Compound & System & Functional & Remark & Arrhenius activation energy E$_{a}$ with the adsorbed state as initial state, T = 250 °C [eV] & log10 of the pre-exponential factor for the reaction from the adsorbed state in s⁻¹ at 250 °C & log10 k$_{fwd}$ (k$_{fwd}$ in s⁻¹, adsorbed reactant) at 250 °C & log10 k$_{r}$ (reverse reaction, k$_{r}$ in s⁻¹) at 250 °C & log10 of the reactive sticking probability at 250 °C \\
\hline
amorphous HfO$_{2}$ film surface with an areal OH density of 6.7/nm² & reaction O-H* + Hf(NMe2)4 → O-Hf(NMe2)3* + HNMe2 (Hf(NMe2)4 = tetrakis(dimethylamido)hafnium) at a full inhibitor layer of (dimethylamino)dimethyl(3,3,3-trifluoropropyl)silane (bound by SiMe2(C2H4CF3)(NMe2) + H* → SiC5H10F3* + C2H7N; 1.7 per nm²), surface cell area 1.19 nm², p = 10 Pa & transition-state theory on r2SCAN+rVV10 & not checked against measurements; a surface atom is drawn up, over an unknown barrier; from a constrained structure, not a true saddle; one patch of a glass that a learned potential made; the top may be a constrained point on the way into the layer; with estimated vibrations & 1.04 & 9.3 & -0.8 & 6.4 & -13.3 \\